Calculated properties

With r2SCAN+rVV10//rev-vdW-DF2, we obtain for the reaction Al(N(CH3)2)(CH3)* → Al(CH3)* + N(CH3)2* on Mo(321) (remark: this method puts whole depositions too far uphill) an energy change of the surface reaction, each species adsorbed on its own of -0.77 eV.

With rev-vdW-DF2, we obtain for the reaction Co(CH3N(CH2)CH2CH2N(CH3)CH3)* → Co* + CH3N(CH2)CH2CH2N(CH3)CH3* on Co/Si-terminated CoSi(100) (remark: this method puts whole depositions too far uphill) an energy change of the surface reaction, each species adsorbed on its own of 0.77 eV.

With optB88-vdW//rev-vdW-DF2, we obtain for surface decomposition of HN(CH$_{3}$)$_{2}$* to N(CH$_{3}$)$_{2}$* + H* on the Si termination of TaSi$_{2}$(10-12) (remark: not checked against measurements) an energy change of the surface reaction, each species adsorbed on its own of -0.44 eV.

Calculations on the reaction Si-CH3 + NH3 → Si-NH2 + CH4 of one molecule with one Si-CH3 bond in methylated silica glass (SiCOH) with equal numbers of methyl groups and Si atoms (simulation cell Si$_{22}$C$_{22}$O$_{33}$H$_{66}$) (single typical site: bond length 1.85 Å, Si under attack with 3 O and 1 C neighbors, departing C with 3 H and 1 Si neighbors and angles to the bond of 110°, 111° and 112°) with r2SCAN+rVV10 (remark: this method missed its lab check on reaction energies; the glass is a bond-switching model) yield a reaction energy (relative to the gas-phase molecule and pristine glass, by-product in the gas phase, negative if exothermic) of -0.70 eV.

Calculations on the reaction FC6H4NH2 → FC6H4NH2* (which only swaps a proton with the surface) on amorphous HfO2 with 6.7 OH per nm² (1.19 nm² cell) with optB88-vdW//r2SCAN+rVV10 (remark: not checked against measurements; one patch of a glass that a learned potential made; other bonds change too; the step only swaps a proton, and leaves the molecule whole) yield a reaction energy with the products still adsorbed, referenced to the separated reactants of -1.41 eV.

With optB88-vdW//rev-vdW-DF2, we obtain for the elementary step NH$_{3}$* + O* → NH$_{2}$* + OH* on Rh(111) (remark: not checked against measurements) an energy change of the surface reaction, each species adsorbed on its own of 0.44 eV.

Calculations on the reaction star-C4* → CCC* + C* on Ru/Si-terminated CsCl-type RuSi(110) (star-C4: three bare carbon atoms around a fourth) with rev-vdW-DF2 (remark: not checked against measurements) yield an energy change of the surface reaction, each species adsorbed on its own of -0.11 eV.

With PBE0-D3(BJ) on r2SCAN+rVV10 geometries, we obtain for the reaction Si-H + H2 → Si-H + H2 of one molecule with one Si-H bond in a-SiN:H ([H] = 20 at.%, cell composition Si$_{44}$N$_{62}$H$_{26}$) (one representative 1.48 Å bond, attacked Si coordinated by 1 H and 3 N, leaving H by 1 Si) (remark: the same calculation in r2SCAN+rVV10 missed its lab check on reaction energies; the glass is a bond-switching model; an exchange, so it measures only a rearrangement of the glass) a reaction energy (relative to the gas-phase molecule and pristine glass, by-product in the gas phase, negative if exothermic) of 0.00 eV.